compound & case & method & remark & defect concentration for a 10% reduction in lattice thermal conductivity at 300 K [per cm³] & defect concentration for a 50% reduction in lattice thermal conductivity at 300 K [per cm³] \\
\hline
β-SiC & Er on the C site, charge state +3, Er relaxed off-center, resembling an interstitial–vacancy pair, free-carrier scattering neglected & PBEsol (partly with r2SCAN force constants) + T-matrix and Boltzmann transport & the same calculation in r2SCAN missed its lab check on dopants that give free carriers; the defect's scattering is probably a little low; may not be converged in the phonon mesh; from a small supercell, whose images affect the defect strongly & 1.4e+18 & 1.9e+19 \\